Computed values

crystal, space group, case, method, remark, result
ThCr2Si2-type LaCo2P2, I4/mmm, "Ni substituting for Co, 25% Ni", r2SCAN+rVV10, "doubtful: the average over energy may be far from the value at the Fermi level itself, and can even change the other way", spin polarisation near the Fermi level 11.05 %
Y3Ru2Al9, Immm, "Ga substituting for Al (8-fold site), 1 in 18", BEEF-vdW, -, density of states within about 0.4 eV of the Fermi level 0.424 states/eV per atom
intermetallic CaNiAl(010) surface, Pbcm, 7.5-Å-thick slab, vdW-DF2, -, density of states within about 0.2 eV of the Fermi level 0.433 states/eV per atom
AgTlGeF6, P312, -, HSE06, -, formation energy -2.18 eV per atom
RaSr3S4 (radium strontium sulfide), Cmmm, "neutral native Sr interstitial (Sr_i), 32-atom supercell", r2SCAN, -, calculated widest gap near the Fermi level 2.781 eV; calculated gap between filled and empty levels 0.000 eV
ordered In0.5Ga0.5S, P6_3mc, -, PET-OMAD-S+D3(BJ) (machine-learned potential), -, volume 22.3 Å³ per atom
Ca6NiAs2 (calcium nickel arsenide), P-62m, "(10-10) surface, 13.6-Å-thick slab", PET-OMat-S (machine-learned potential), -, surface energy 0.35 J/m²
CsCl-type NpAs, Pm-3m, -, MACE-MPA-0 (machine-learned potential), -, longitudinal speed of sound in a polycrystal 2.944 km/s; transverse speed of sound in a polycrystal 1.036 km/s; elastic Debye temperature 126.3 K
intermetallic La2PdCu3Al4, P-4m2, "Sn on the Al site (Sn_Al) (site 1 of 3), 1 of 16 replaced", r2SCAN+SOC, doubtful: it includes the strain energy of another functional's geometry, substitution energy -0.20 eV
Bi3InSe6 (bismuth indium selenide), Cmc2_1, -, PBEsol, -, electron effective mass 0.17 electron masses
intermetallic TiCoCuSn, F-43m, "Bi on the Sn site (Bi_Sn), 1 of 8 replaced", r2SCAN, -, lattice constant a 6.127 Å; mean distance from the doped site to its 8 nearest neighbours 2.717 Å; change in volume per atom 1.509 %
Ba2LaTaO6 (barium lanthanum tantalum oxide), R-3, "Sc on the Ba site (Sc_Ba), 1 of 8 replaced", r2SCAN, -, net spin moment of the cell 1 μB; largest spin moment on one atom 0.323 μB
Cs2RbTcO4 (cesium rubidium technetium oxide), I-42m, -, PBEsol, doubtful: the cell and its end members may not have kept one structure, energy of mixing from Cs3TcO4 and Rb3TcO4 in the I-42m structure 12.22 meV/atom
ScNi4Pt, Cmmm, -, r2SCAN, "doubtful: a missing or small moment may come from starting with too little spin, or none", density of states within about 0.4 eV of the Fermi level 1.050 states/eV per atom
L12 Fe3Ni, Pm-3m, -, EAM (force field), -, elastic Debye temperature 466.3 K
HfTiInN, P-3m1, -, HSE12, -, calculated band gap 0.00 eV
intermetallic ScRhAu2, P4/mmm, -, TM, -, density of states within about 0.4 eV of the Fermi level 0.183 states/eV per atom
UCoGe (uranium cobalt germanide), Pnma, "(010) surface, 4.3-Å-thick slab", PBEsol, -, magnetic moment 0.21 μB per atom
In7PAs4Sb2, P1, -, r2SCAN, -, lattice constant a 4.388 Å; lattice constant b 9.798 Å; lattice constant c 10.76 Å
double perovskite La2NiPtO6, -, "neutral vacant La site (Va_La), 40-atom supercell", r2SCAN, -, mean outward shift of the defect site's first shell of neighbours 0.225 Å; largest shift of a host atom 0.321 Å
FeNi6Ge (iron nickel germanide), P4/mmm, "Mn on the Fe site (Mn_Fe), 1 of 4 replaced", r2SCAN, -, lattice constant a 3.538 Å; lattice constant c 7.041 Å; mean distance from the doped site to its 12 nearest neighbours 2.507 Å; change in volume per atom 0.363 %
AgCoF4 (silver cobalt fluoride), Cmmm, "(010) surface, 10.9-Å-thick slab", PBEsol+U, not the ground state, ionization energy 7.08 eV
Sb2SSeTe, P1, "neutral vacant S site (Va_S) (site 1 of 3), 30-atom supercell", r2SCAN+D3(BJ), -, calculated widest gap near the Fermi level 0.253 eV; calculated gap between filled and empty levels 0.083 eV
Sn2PN3, P2_1, -, SG4, -, calculated band gap 0.00 eV
Zr3WN6 (zirconium tungsten nitride), Cmc2_1, "Mo on the W site (Mo_W), 1 of 4 replaced", B3LYP+SOC, -, calculated widest gap near the Fermi level 3.085 eV; calculated gap between filled and empty levels 3.085 eV
intermetallic Mn2PtNi9, Cmmm, "neutral vacant Ni site (Va_Ni) (site 3 of 4), 24-atom supercell", PBEsol+DMFT, -, largest lasting moment of a d shell in the paramagnet 3.670 μB; largest instantaneous moment of a d shell 3.802 μB
ordered PtSe1.5Te0.5, Pm, -, r2SCAN+D3(BJ), -, lattice constant a 5.177 Å; lattice constant b 3.817 Å; lattice constant c 6.606 Å
Ta2NbGa2, P4/mbm, "(100) surface, 13.7 Å film", HSE06, -, calculated band gap 0.00 eV
intermetallic TiIn2(100) surface, Cmmm, 4.2-Å-thick slab, r2SCAN, -, mean distance to the nearest neighbour 2.796 Å; distance between the film's outermost nuclei 3.306 Å; shortest distance between two atoms 2.660 Å
YO2 (yttrium oxide), C2/m, "(010) surface, 7.4-Å-thick slab", HSE06, -, calculated band gap 3.91 eV
CsPbTlCl6 (cesium lead thallium chloride), P312, -, PBEsol, -, electron effective mass 1.62 electron masses
InSbO3, R-3, -, HSEsol, doubtful, electron effective mass 1.30 electron masses